| Formula | Symmetry | Case | Theory | Mean specific surface energy [J m-2] | Average isotropic surface stress (positive = tensile) [N/m] |
|---|---|---|---|---|---|
| (001)-oriented Y₂Mo₃Si₄ surface | P2₁/c, monoclinic | terminated by Mo over Y and, on the other side, terminated by Y over 2 Si | DFT (r2SCAN) | 2.19 | 2.2 |
| Fe5B3 | I4/mcm | (110) surface, ending in 2 Fe over Fe2B2 and, on the other side, ending in B over Fe4B2 | DFT (r2SCAN) | 2.83 | 3.7 |